Simulation summary

LC-ωPBE-D3(BJ)/SMD//B3LYP-D4 run on the aqueous cleavage of the Si-H bond of Si(SiH3)3-H (a cluster model of silicon) by F⁻, 1 further explicit water, etchant at 1 mol/L, associative path (remark: this method missed its lab check; with so few waters the separated reactants lie too high, so the etchant seems too reactive) finished: ΔGRC relative to isolated reactants (T = 25 °C) = 24.8 kJ mol⁻¹, free energy of the Si–F bond-forming transition state TS1 relative to the isolated reactants at 25 °C = 35.6 kJ mol⁻¹, G_rel of the intermediate (adduct, 25 °C, separated reactants as reference) = 27.0 kJ mol⁻¹, Gibbs free energy of TS2 (Si–H bond cleavage with H transfer) relative to the separated reactants at 25 °C = 83.6 kJ mol⁻¹, ΔG of the product complex vs. separated reactants (25 °C) = -20.8 kJ mol⁻¹
LAK on r²SCAN geometries run on In-Zn-O in the amorphous phase (In:Zn at. ratio 1:3), O atom (bonded to 1 In and 3 Zn at 1.97 to 2.17 Å), defect-free, quenched sample 7 (remark: such values missed their lab check; a learned potential made the glass) finished: ¹⁷O quadrupole coupling constant (C_Q) = -3.62 MHz
PBEsol on r²SCAN geometries run on hydroxylated m-HfO2(-111) (terminal OH 2.3 nm⁻², bridging OH 2.3 nm⁻²), recoil ejection of Hf from the surface, kick along the outward normal to the Hf atom, which has 6 Hf-O bonds to the surface and lies 2.28 Å below the highest atom, 1.31 nm² cell at 0 K (remark: not checked against measurements) finished: unrelaxed binding energy of Hf (cost of removal as a neutral atom, all atoms fixed) = 24.55 eV
RPBE-D3//r²SCAN+rVV10 run on XeF2 adsorbed on a bare GaN(10-10) slab, coverage 1.01 per nm², intact (remark: not checked against measurements; at best metastable, as a reacted form is lower in r2SCAN+rVV10) finished: adsorption energy, negative when adsorption is favourable = -0.83 eV
HSE06 run on HfSiO4 in I41/amd, Al on Si's site, with the pure elements as reservoirs (remark: not checked against measurements) finished: E_form at the VBM (q = +1) = 3.15 eV
HSE06-D3//r²SCAN+rVV10 run on SiH2Cl2/hydroxylated MgO(111) with 13.1 bridging OH nm⁻², coverage 1.09 per nm², intact (remark: not checked against measurements; at best metastable, as a reacted form is lower in r2SCAN+rVV10; a bond of the surface opens) finished: adsorption energy, negative when adsorption is favourable = -1.14 eV
LAK ΔSCF on r²SCAN geometries run on a-In–Ga–Zn–O with cation ratio In:Ga:Zn = 2:1:3, hydroxyl's O at an O vacancy holding two H (charge +2) (remark: a learned potential made the glass; some sites include a lasting rearrangement of the glass) finished: site-to-site variation (1σ) in the O 1s core-level shift across 7 sites = 0.39 eV
LAK on r²SCAN geometries run on In-Zn-O in the amorphous phase (In:Zn at. ratio 1:1), O atom (bonded to 4 In; 3.13 Å from the defect) at an O vacancy (charge 0; the missing O was bonded to 3 In; nearest metals In at 2.0 Å, In at 2.3 Å, In at 2.6 Å, Zn at 3.2 Å and Zn at 3.3 Å) (remark: such values missed their lab check; a learned potential made the glass; it may ionize in a larger cell) finished: ¹⁷O quadrupole coupling constant (C_Q) = -2.61 MHz
r²SCAN+rVV10 run on (101) surface of α-cristobalite SiO2 with OCH3 at a coverage of 4.9 nm⁻², Al atom (in CH3AlCl; bonded to C and Cl, and to 2 O of the surface) of reacted AlMe2Cl (split into CH3AlCl (on O) and C2H6 (with CH3 from the slab, with no bond to the surface)), coverage 0.61 per nm² (remark: other products may be lower) finished: aluminum–carbon bond length = 1.94 angstrom, aluminum–chlorine bond length = 2.15 angstrom, distance from Al to the nearest surface O atom = 1.73 angstrom, Al-O bond length to surface (max) = 1.98 angstrom, height along the surface normal, measured from the adsorbate-free slab's topmost heavy atom = -0.1 angstrom
r2SCAN run on amorphous In-Ga-Zn oxide (In:Ga:Zn = 2:1:1), O atom (neighbours Ga at 1.83 Å (which has 4 O), Zn at 1.90 Å (4 O), In at 2.18 Å (3 O); 2.27 Å from the defect) at an O vacancy holding one H (charge -1; as H on metal; the missing O was bonded to 1 In and 2 Ga; nearest metals Ga at 1.9 Å, Ga at 2.0 Å, In at 2.3 Å, In at 3.0 Å and Zn at 3.5 Å) (remark: not checked against measurements; a learned potential made the glass; it may ionize in a larger cell; metals trap two of the electrons, and in HSE06 such forms are almost never as stable as charge +1; without the cell's charged background, about 0.2 eV higher per unit of positive charge; with the core hole its sign may differ) finished: initial-state O 1s core-level binding energy shift relative to the O average in the defect-free film = -0.10 eV, initial-state ΔBE(O 1s) vs. the same atom without the defect = 0.35 eV
r2SCAN run on In-Ga-O in the amorphous phase (In:Ga at. ratio 2:1), O atom (bonded to 2 In and 1 Ga; 3.87 Å from the defect) at an O vacancy (charge +2; the missing O was bonded to 3 In and 1 Ga; nearest metals In at 2.3 Å, Ga at 2.4 Å, In at 2.5 Å, In at 3.2 Å and Ga at 3.5 Å) (remark: such values missed their lab check; a learned potential made the glass) finished: ¹⁷O quadrupole coupling constant (C_Q) = 4.94 MHz, quadrupolar asymmetry parameter ηQ = 0.47
LC-ωPBE-D3(BJ)/SMD//B3LYP-D4 with no outer waters run on aqueous conversion of [Ce(NCS)(H2O)7]²⁺ (dodecahedral, doublet, ligand bound by 1 N) to [Ce(NCS)(H2O)6]²⁺ (capped trigonal prismatic, doublet, ligand bound by 1 N), balanced by liquid water; ligand, in any protonation state: thiocyanate (remark: not checked against measurements) finished: standard Gibbs energy change (ΔG°, 25 °C) = 6.4 kJ mol⁻¹